DFT results

Q: What does PBE give for a neutral Si vacancy (V(Si)) (site 1 of 3) in trigonal MoSi₃C₄ (P3m1, trigonal) (32-atom simulation cell)?
A: The mean outward relaxation of the nearest neighbours around the defect is 0.223 Å and the largest atomic shift in the host crystal is 0.269 Å.

Task: estimate the PBE result for a neutral Cl vacancy (V(Cl)) in cubic TlCl (Fm3̄m, cubic) (32-atom simulation cell).
Answer: mean outward relaxation of the nearest neighbours around the defect -0.072 Å and largest atomic shift in the host crystal 0.102 Å

Task: estimate the PBEsol result for a neutral Ti vacancy (V(Ti)) (site 1 of 2) in orthorhombic Ti₃CN₂ (Immm, orthorhombic) (30-atom simulation cell).
Answer: mean outward relaxation of the nearest neighbours around the defect 0.071 Å and largest atomic shift in the host crystal 0.096 Å

Q: What does r2SCAN give for a neutral Sc vacancy (site 2 of 3) in Sc5InN6 (P2/m) (24-atom cell)?
A: The mean outward relaxation of the nearest neighbours around the defect is 0.123 Å and the largest atomic shift in the host crystal is 0.126 Å.

Q: What does r2SCAN give for a neutral B vacancy (V(B)) in cubic CaB₆ (Pm3̄m, cubic) (56-atom simulation cell)?
A: The mean outward relaxation of the nearest neighbours around the defect is 0.017 Å and the largest atomic shift in the host crystal is 0.069 Å.

Task: estimate the r2SCAN result for a neutral Cd vacancy (V(Cd)) in zincblende CdTe (32-atom simulation cell).
Answer: mean outward relaxation of the nearest neighbours around the defect -0.238 Å and largest atomic shift in the host crystal 0.238 Å

Task: estimate the PBEsol result for a neutral K vacancy (V(K)) in tetragonal KHF₂ (32-atom simulation cell).
Answer: mean outward relaxation of the nearest neighbours around the defect 0.151 Å and largest atomic shift in the host crystal 0.247 Å

Task: estimate the PBE result for a neutral As-on-P antisite (next to 4 Al) in Al7GaP4As4 (Pmm2) (32-atom cell).
Answer: mean outward relaxation of the nearest neighbours around the defect 0.067 Å and largest atomic shift in the host crystal 0.068 Å

Task: estimate the r2SCAN result for a neutral Al vacancy (V(Al)) (site 1 of 2) in rhombohedral InGaAl₂O₆ (R3, rhombohedral) (40-atom simulation cell).
Answer: mean outward relaxation of the nearest neighbours around the defect 0.260 Å and largest atomic shift in the host crystal 0.427 Å

Q: What does PBEsol give for a neutral Al vacancy (V(Al)) in monoclinic Ga₃AlAs₃Sb (Pm, monoclinic) (32-atom simulation cell)?
A: The mean outward relaxation of the nearest neighbours around the defect is -0.307 Å and the largest atomic shift in the host crystal is 0.709 Å.

Q: What does r2SCAN give for a neutral Si vacancy (V(Si)) (site 2 of 2) in trigonal MoSiC₂ (P3m1, trigonal) (32-atom simulation cell)?
A: The mean outward relaxation of the nearest neighbours around the defect is 0.272 Å and the largest atomic shift in the host crystal is 0.306 Å.

Task: estimate the rVV10 result for a neutral Te vacancy (V(Te)) (site 6 of 7) in trigonal W₄SeTe₇ (P3m1, trigonal) (36-atom simulation cell).
Answer: mean outward relaxation of the nearest neighbours around the defect -0.255 Å and largest atomic shift in the host crystal 0.290 Å